Calculated properties

1. α-cristobalite SiO<sub>2</sub>(101) at a hydroxyl coverage of 4.9 nm⁻² (one OH per silanol Si), reaction O-Y(MeCp)2* + H2O → O-Y(MeCp)(OH)* + MeCpH (co-reactant's ligand exchange; following O-H* + Y(MeCp)3 → O-Y(MeCp)2* + MeCpH; the grafted Y is bonded to one O and one OH of the surface), 1.63 nm² cell: RPBE//r²SCAN+rVV10 (remark: not checked against measurements; includes a rearrangement of the surface) reactant adsorption energy (negative if bound) -0.77 eV
2. clean InP(111)A-(2×2) surface, reaction CCl4(g) → CCl3* + Cl* (dissociative adsorption; CCl3 goes to the P atom and Cl to the In atom) at two bonded surface atoms (bare In and bare P), 1.80 nm² cell: r²SCAN+rVV10 (remark: not checked against measurements) adsorption energy before reaction (negative if bound) -0.48 eV, reaction energy relative to the separated reactants -1.15 eV
3. GaF3(01-12) at its fivefold site, ligand transfer F* + NbCl5 → Cl* + NbFCl4, which hands Cl to a top Ga atom (originally bonded to 5 F), 2.01 nm² cell: ωB97M-V//r²SCAN+rVV10 (remark: not checked against measurements) adsorption energy before reaction (negative if bound) -1.80 eV
4. β phase of the clean AlAs(001)-c(4×4) surface, reaction Ga(C2H5)3(g) → Ga(C2H5)2* + C2H5* (dissociative adsorption) at the two atoms of one dimer (bare As and bare As), the dimer is the middle one of its block, 1.28 nm² cell: r²SCAN+rVV10 (remark: not checked against measurements) adsorption energy before reaction (negative if bound) -0.82 eV, reaction energy relative to the separated reactants, product at the best site found -1.67 eV
5. AlN(10-10), with one NH2 on each top Al and one H on each top N, reaction N-H* + AlH3(NEtMe2) → N-AlH2(NEtMe2)* + H2 (first ligand exchange), 0.93 nm² cell: rev-vdW-DF2//r²SCAN+rVV10 (remark: not checked against measurements) reactant adsorption energy (negative if bound) -0.90 eV, reaction energy from separated reactants to separated products -0.93 eV, energy of the adsorbed products relative to the separated reactants, prior to desorption -0.95 eV, desorption energy E<sub>des</sub> of the gaseous product 0.03 eV
6. Ge(111) whose top-layer Ge atoms each carry one H, etch step (*Ge)GeBr3 + Br2(g) → *GeBr + GeBr4(g) (Br2 breaking the last Ge-Ge back bond; once the site has reacted with 2 HBr), 1.25 nm² cell: RPBE//r²SCAN+rVV10 (remark: not checked against measurements) adsorption energy before reaction (negative if bound) 0.12 eV, reaction energy from the separated reactants to the separated products -2.17 eV
7. Si(100)-(2×1):Cl with one Cl per dimer atom, etch step (*Si)2(*SiCl)CCl + HCl(g) → (*Si)2CHCl + *SiCl2 (HCl breaking the C-Si dimer bond; C in place of the reacting Si atom), 1.18 nm² cell: RPBE//r²SCAN+rVV10 (remark: not checked against measurements) reactant adsorption energy (negative if bound) 0.05 eV, reaction energy from separated reactants to product -0.40 eV
8. hydroxylated monoclinic ZrO2(001), with 7.5 bridging OH per nm², reaction O-Zr(NMe2)3* + H2O → O-Zr(NMe2)2(OH)* + HNMe2 (co-reactant's ligand exchange; following O-H* + Zr(NMe2)4 → O-Zr(NMe2)3* + HNMe2; the grafted Zr is bonded to two O and one OH of the surface), 1.07 nm² cell: r²SCAN+rVV10 (remark: not checked against measurements) reactant adsorption energy (negative if bound) -0.98 eV, reaction energy from separated reactants to separated products -0.43 eV, net energy change from isolated reactants to isolated products at the most favorable site examined -0.97 eV, energy of the adsorbed products relative to the separated reactants, prior to desorption -1.47 eV, desorption energy E<sub>des</sub> of the gaseous product 1.04 eV